We ran rev-vdW-DF2 on Cl substituting for Te (site 1 of 3) in Hf2ZrSe3Te3 (space group P3m1) (8.33% Cl) (remark: doubtful) and found that its average DOS within approximately ±0.4 eV of the Fermi level is 0.226 states/eV per atom.
We ran DFT (PBE) on a Re-on-W substitution in tetragonal tungsten hemiboride (space group I4/mcm) (under -2% of biaxial strain in the (001) plane, 6.25% Re) and found that its a-axis lattice constant is 5.470 Å, its lattice parameter c is 4.872 Å, its average of the 15 shortest interatomic distances from the doping site is 2.749 Å and its relative change in volume per atom is -0.193 %.
We ran RPBE on SrCuSb (space group P63/mmc) (remark: doubtful) and found that its average DOS within approximately ±0.4 eV of the Fermi level is 0.110 states/eV per atom.
We ran DFT (PBEsol) on Pd5TlAs (space group P4/mmm) and found that its average DOS within approximately ±0.4 eV of the Fermi level is 0.223 states/eV per atom.
When the (100) surface of ScVGe2 (space group Pmn21) (3.7 Å film) is calculated with DFT (PBEsol), the workfunction is 4.21 eV.
We ran r2SCAN+D3(BJ) on an isolated sheet of monoclinic Hf2ZrS2Se4 (space group Cm) (2 layers) and found that its energy of cleavage is 0.34 J m-2.
When the (110) surface of InTe (space group Fm-3m) (4.4 Å film) is calculated with revPBE+D3(BJ), the workfunction is 4.49 eV.
We ran LAK on Ta5NbN3 (space group Cm) and found that its average DOS within approximately ±0.4 eV of the Fermi level is 0.333 states/eV per atom.